Computed values

α-cristobalite SiO2(101) with 4.9 Q3 silanols (single Si-OH) per nm², reaction O-SiMe3* + AlCl3 → O-AlCl2* + SiMe3Cl (inhibitor's displacement; following O-H* + SiMe3(NMe2) → O-SiMe3* + HNMe2; the grafted Si is bonded to one O of the surface), cell cross-section 1.63 nm² parallel to the surface
functional: HSE06-D3(BJ)//r2SCAN+rVV10
remark: not checked against measurements; a higher saddle may lie on the way; other bonds change too
activation barrier (largest rise from a minimum to a saddle): 1.39 eV
reverse barrier (largest rise from a minimum to a saddle): 1.17 eV